compound & case & theory & remark & surface stress f$_{xx}$ (x along the 5.92 Å cell edge, tensile > 0) [N/m] & diagonal component of the surface stress tensor perpendicular to the 5.92 Å lattice vector (tension taken as positive) [N/m] & magnitude of the surface stress f$_{xy}$ (x along the 5.92 Å cell edge) [N/m] \\
\hline
a free-standing (100) film of 8 cation layers cut from rock salt (Fm-3m) MgO & 2×2 cell, with 4 HF taken up on each face per 35 Å² cell & r²SCAN+rVV10 & not checked against measurements; it may have no barrier to the lower form; only metastable & -0.49 & 1.02 & 0.31 \\